Within WC, tetragonal Cu1 O6 Ta2 (space group P-421m) (remark: doubtful: it includes the strain energy of another functional's geometry) is found to have a configurational energy (P42/mnm ordering taken as zero) of 8.493 meV atom⁻¹.